r2SCAN+rVV10//rev-vdW-DF2 run on SiICH3 adsorbed on Sc/Si-terminated ScSi(010) (axes c < a < b) (remark: the same calculation in rev-vdW-DF2 missed its lab check; some starts fell apart, so it may be short-lived) finished: formation energy (against CH4(g), SiH4(g), HI(g) and H2(g)) = -0.11 eV
rev-vdW-DF2 run on CHN(CH)CH₂CH₂N adsorbed on CoSi₂(110) exposing both Co and Si atoms (remark: this method missed its lab check) finished: formation energy (against CH4(g), NH3(g) and H2(g)) = 3.92 eV
HSE06 run on an O vacancy in amorphous In-Ga oxide (In:Ga = 1:1), mean over 7 sites with 2 In + 1 Ga around the O site, Fermi level at the conduction band minimum, against ½O2 (remark: a learned potential made the glass; not checked against measurements) finished: formation energy (charge +2) = 3.07 eV
RPBE//rev-vdW-DF2 run on CCHCHCC on the Al/Cu-terminated η2-CuAl(001) surface, with a the longest and b the shortest cell axis (remark: the same calculation in rev-vdW-DF2 missed its lab check) finished: formation energy (against CH4(g) and H2(g)) = 8.48 eV
r²SCAN run on C_i near the Al₂O₃/4H-SiC(0001) interface, 2.8 Å into the amorphous Al2O3 from interface 1, the Si face, (0001), of 4H-SiC against Al2O3, bonded to 1 Al + 2 O at charge +2, bonded to 2 Al + 1 H + 1 O at charge -2, Fermi level at the VBM of 4H-SiC, against graphite (remark: one site in one model; its depth differs with its charge; not checked against measurements) finished: formation energy (charge +2) = 2.99 eV
r²SCAN run on interstitial N near the interface of amorphous Al2O3 on amorphous InGaZnO4, 1.1 Å into the amorphous InGaZnO4 from interface 1, bonded to 1 Ga + 2 O at charge +3, bonded to 1 Al + 1 Ga + 1 O + 1 Zn at charge -1, Fermi level at the VBM of amorphous InGaZnO4, against N2 molecules (remark: one site in one model; not converged with the cell's size; not checked against measurements) finished: formation energy (charge +3) = -0.35 eV
r²SCAN run on interstitial B near the interface of Si4O5N2 on Si(001), 0.5 Å into the amorphous Si4O5N2 from interface 2, bonded to 1 O + 2 Si at charge +1, bonded to 1 N + 1 O + 1 Si at charge -1, Fermi level at the VBM of Si, against α-rhombohedral B (remark: one site in one model; includes a wider rearrangement of the stack; not checked against measurements) finished: formation energy (charge -1) = 3.28 eV
HISS run on interstitial H near the interface of amorphous SiO2 on β-Ga2O3(010), 1.6 Å into the amorphous SiO2 from interface 2, bonded to 1 O at charge +1, bonded to 1 Ga at charge -1, Fermi level at the VBM of β-Ga2O3, against H2 molecules (remark: one site in one model; not checked against measurements) finished: formation energy (charge +1) = -4.55 eV
rev-vdW-DF2 run on Ti(CH3)Cp2 adsorbed on N/Ti-terminated TiN(100) (remark: this method missed its lab check) finished: formation energy (against Ti(s), CH4(g) and H2(g)) = 9.51 eV
optB88-vdW//rev-vdW-DF2 run on NH₂ adsorbed on the Mo(110) surface with 2.3 preadsorbed EtCp ligands per nm², 1.75 nm² surface supercell (remark: the same calculation in rev-vdW-DF2 missed its lab check on clean surfaces) finished: formation energy (against NH3(g) and H2(g)) = -0.99 eV
r²SCAN run on interstitial hydrogen close to the interface of SiO₂ with the (001) face of silicon (model 2), 7.0 Å deep on the Si side of interface 2, 2 Si bonds for q = +1, 1 Si bonds for q = -1, E_F = E_VBM(Si), μ from H₂ molecules (remark: one site in one model; its depth differs with its charge; not checked against measurements) finished: formation energy (charge -1) = 2.12 eV
rev-vdW-DF2 run on CF₃C(O)O adsorbate on Rh(100) (remark: this method missed its lab check) finished: formation energy (against H2O(g), CH4(g), HF(g) and H2(g)) = 3.64 eV
r2SCAN+rVV10//rev-vdW-DF2 run on CCCH₂CH₂CH(C)O adsorbate on Ir(100) (remark: the same calculation in rev-vdW-DF2 missed its lab check) finished: formation energy (against CH4(g), H2O(g) and H2(g)) = 5.92 eV
HISS run on near-interface V_Si at SiO₂/relaxed Si₀.₇₅Ge₀.₂₅(001), interface 1, 3.8 Å into the Si₀.₇₅Ge₀.₂₅ layer, first shell 1 Ge + 3 Si, E_F at the VBM (Si₀.₇₅Ge₀.₂₅), μ_Si from elemental Si (remark: one site in one model; includes a wider rearrangement of the stack; the defect moves or rebonds away from this site; not checked against measurements) finished: formation energy (charge 0) = 2.44 eV
HSE06 run on near-interface Ge vacancy in GeO₂/Ge(001), at a depth of 5.1 Å in the Ge from interface 1, site bound to 4 Ge, Fermi energy at the Ge valence band edge, Ge as reference state (remark: one site in one model; a nearby site is lower; a lower state of another sort isn't counted; not checked against measurements) finished: formation energy (charge -4) = 4.98 eV
r²SCAN run on an interstitial O2 molecule in amorphous Ga-Zn oxide (Ga:Zn = 1:1), at a site beside a void where it rests at charge 0 as a triplet O2 molecule, with O bonded to Zn at 2.36 Å, and O bonded to no metal, Fermi level at the conduction band minimum, against O2 gas (remark: a learned potential made the glass; not checked against measurements, and a related check on crystals missed; without dispersion; one site in one model) finished: formation energy (charge 0) = 0.40 eV, formation energy (charge -1) = -0.38 eV, formation energy (charge -2) = -0.92 eV